Calculated properties

trigonal La₂GeBrCl [P3m1] by HSE06 → theoretical band gap 0.72 eV
Sc2ZnGa3 [P3m1] by r2SCAN → field gradient Vzz (Zn) 3.94 ×10²¹ V/m², field gradient's asymmetry (Zn) 0.00, quadrupole coupling size (Zn) 11.6 MHz, highest NQR line (Zn) 3.49 MHz
tetragonal NbRb₂Cl₆ [I4/mmm] by HSE06 → theoretical least direct gap 1.58 eV
Ra2LuO3Cl [P4/nmm] by r2SCAN → distance to the next valence band 0.00 eV
CrTa4Te4 [Pbam] by r²SCAN+rVV10 → electrons per atom (filled shells, Te 5p) 4.3, band centre from the Fermi level (filled shells, Te 5p) -3.26 eV
cubic Zn₄FeTi [F-43m] by r²SCAN+SOC → spin magnetisation 0.07 T
orthorhombic ZnRh₂Sr₂ [Immm] by r2SCAN → unscreened plasma energy of free electrons 3.74 eV, least unscreened plasma energy over polarisations 2.92 eV, lowest plasmon 6.33 eV, plasmonic quality −ε1/ε2 at 633 nm 0.00, sunlight absorbed by an opaque piece 48 %, daylight through a 10 nm film 35 %
cubic PtFe₄Ta [F-43m] by r2SCAN → net moment 1.53 μB per atom
hexagonal AgAc₃SiS₇ [P6₃] by r2SCAN → energy above hull 0.0 meV/atom, cohesive energy 5.13 eV/atom, density 5.77 g/cm³, formation energy with spin-orbit coupling -1.896 eV/atom
trigonal SnFe₂Ba₃O₉ [P-3m1] by r²SCAN+U (remark: metallic, and in good metals electrons carry most of the heat) → bulk over shear modulus 1.59, longitudinal sound speed 6.29 km/s, transverse sound speed 3.68 km/s, mean sound speed 4.08 km/s, Debye temperature 516 K, minimum lattice thermal conductivity 1.4 W/(m K)
orthorhombic Ga₂Pt₅ [Pnma] by r2SCAN → plasma frequency 2.11 eV, rms Fermi velocity 2.44 ×10⁵ m/s, resistivity times mean free path 30.3 ×10⁻¹⁶ Ω m², lowest plasma frequency 1.92 eV, highest plasma frequency 2.22 eV, resistivity times mean free path along best axis 25.6 ×10⁻¹⁶ Ω m²
tetragonal PtCa₂Si₂ [P4/mbm] by r2SCAN → states at the Fermi level per eV per atom of its element (Ca 3d) 0.51, states at the Fermi level per eV per atom of its element (Pt 5d) 0.16, states at the Fermi level per eV per atom of its element (Si 3p) 0.14
tetragonal Ga₃CuPr [I4mm] by r2SCAN → shear modulus 50.5 GPa, Young's modulus 128 GPa, Poisson ratio 0.26, density 7.39 g/cm³, hydrostatic bulk modulus 89.8 GPa, universal anisotropy index 0.33
tetragonal Pt₉Ti₂Zr [P4/mmm] by r2SCAN → quadrupole coupling size (Ti) 0.757 MHz, highest NQR line (Ti) 0.162 MHz
orthorhombic HfCrCuSe₄ [Imma] by r2SCAN → electron mass (along b) 0.20 m_e, electron mass (along a) 0.33 m_e, electron mass (along c) 0.48 m_e
Sc2FeRh9 [P4/mmm] by r2SCAN (remark: metallic, and in good metals electrons carry most of the heat) → bulk over shear modulus 2.14, longitudinal sound speed 5.82 km/s, transverse sound speed 3.12 km/s, mean sound speed 3.49 km/s, Debye temperature 427 K, minimum lattice thermal conductivity 1.1 W/(m K)
monoclinic PuKGeS₃ [P2₁/m] by r²SCAN+rVV10 → net moment 0.83 μB per atom
rhombohedral Np₃ThNa₄S₈ [R-3m] by r2SCAN → mean Bader basin volume (Na) 9.4 Å³, mean Bader basin volume (Th) 21.4 Å³, mean Bader basin volume (Np) 21.4 Å³, mean Bader basin volume (S) 32.6 Å³
rhombohedral ZnAg₂Ba [R3m] by r2SCAN → nearest neighbours (Ag–Zn) 2.71 Å, nearest neighbours (Ag–Ag) 2.78 Å, nearest neighbours (Ba–Ag) 3.30 Å
RbKPdS2 [Imm2] by HSE06 → theoretical band gap 2.26 eV
orthorhombic ZnNi₈Ge₂ [Immm] by r2SCAN → mean Bader basin volume (Ni) 11.4 Å³, mean Bader basin volume (Zn) 10.7 Å³, mean Bader basin volume (Ge) 12.6 Å³
orthorhombic Al₂Pd₂Sr₃ [Pbcm] by r2SCAN → volume 26.5 Å³ per atom
Ca3Pt2Zn4 [C2/m] by r2SCAN → permittivity at 633 nm (ε1) -7.0, permittivity at 633 nm (ε2) 13
tetragonal Nb₂BaAs₂ [I4/mmm] by r2SCAN → shear modulus 38.6 GPa, Young's modulus 99.8 GPa, Poisson ratio 0.29, density 6.64 g/cm³, hydrostatic bulk modulus 79.0 GPa, universal anisotropy index 1.1